{"formula": "C16H15NOS", "sg": "Cc", "xc": "r2SCAN + spin-orbit coupling", "valence-band spin splitting [meV]": 0.00, "spin-orbit-induced spin splitting in the conduction band [meV]": 0.00}
{"formula": "IrMgKCl6", "sg": "P-31c, trigonal", "xc": "r2SCAN + spin-orbit coupling", "valence-band spin splitting [meV]": 0.00, "k-linear spin-splitting coefficient of the valence band [eV Å]": 0.00, "spin-orbit-induced spin splitting in the conduction band [meV]": 0.00, "conduction-band spin-splitting constant α [eV Å]": 0.00}
{"formula": "Sn2Ca5N6", "sg": "C2/m, monoclinic", "xc": "r2SCAN + spin-orbit coupling", "valence-band spin splitting [meV]": 0.00, "k-linear spin-splitting coefficient of the valence band [eV Å]": 0.00, "spin-orbit-induced spin splitting in the conduction band [meV]": 0.00, "conduction-band spin-splitting constant α [eV Å]": 0.00}
{"formula": "K2CsAsS4", "sg": "I-42m, tetragonal", "xc": "r2SCAN + spin-orbit coupling", "valence-band spin splitting [meV]": 0.00, "spin-orbit-induced spin splitting in the conduction band [meV]": 0.00}
{"formula": "ordered OsAs0.5P1.5", "sg": "Pm, monoclinic", "xc": "r2SCAN + spin-orbit coupling", "valence-band spin splitting [meV]": 190, "spin-orbit-induced spin splitting in the conduction band [meV]": 33}
{"formula": "SrGe(BO3)2", "sg": "R-3", "xc": "r2SCAN + spin-orbit coupling", "valence-band spin splitting [meV]": 0.00, "k-linear spin-splitting coefficient of the valence band [eV Å]": 0.00, "spin-orbit-induced spin splitting in the conduction band [meV]": 0.00, "conduction-band spin-splitting constant α [eV Å]": 0.00}
{"formula": "Na4CaCl6", "sg": "Cmcm", "xc": "r2SCAN + spin-orbit coupling", "valence-band spin splitting [meV]": 0.00, "k-linear spin-splitting coefficient of the valence band [eV Å]": 0.00, "spin-orbit-induced spin splitting in the conduction band [meV]": 0.00, "conduction-band spin-splitting constant α [eV Å]": 0.00}
{"formula": "PdTlLiO4", "sg": "Imma, orthorhombic", "xc": "r2SCAN + spin-orbit coupling", "valence-band spin splitting [meV]": 0.00, "k-linear spin-splitting coefficient of the valence band [eV Å]": 0.00, "spin-orbit-induced spin splitting in the conduction band [meV]": 0.00, "conduction-band spin-splitting constant α [eV Å]": 0.00}
{"formula": "La2AgGaSe5", "sg": "Cmc21", "xc": "r2SCAN + spin-orbit coupling", "valence-band spin splitting [meV]": 18, "spin-orbit-induced spin splitting in the conduction band [meV]": 0.00, "conduction-band spin-splitting constant α [eV Å]": 0.24}
{"formula": "Sr2InS4", "sg": "P-1", "xc": "r2SCAN + spin-orbit coupling", "valence-band spin splitting [meV]": 0.00, "k-linear spin-splitting coefficient of the valence band [eV Å]": 0.00, "spin-orbit-induced spin splitting in the conduction band [meV]": 0.00, "conduction-band spin-splitting constant α [eV Å]": 0.00}
{"formula": "InSc2Na3O6", "sg": "C2/m, monoclinic", "xc": "r2SCAN + spin-orbit coupling", "valence-band spin splitting [meV]": 0.00, "k-linear spin-splitting coefficient of the valence band [eV Å]": 0.00, "spin-orbit-induced spin splitting in the conduction band [meV]": 0.00, "conduction-band spin-splitting constant α [eV Å]": 0.00}
{"formula": "LuSr2SbO6", "sg": "C2/m, monoclinic", "xc": "r2SCAN + spin-orbit coupling", "valence-band spin splitting [meV]": 0.00, "k-linear spin-splitting coefficient of the valence band [eV Å]": 0.00, "spin-orbit-induced spin splitting in the conduction band [meV]": 0.00, "conduction-band spin-splitting constant α [eV Å]": 0.00}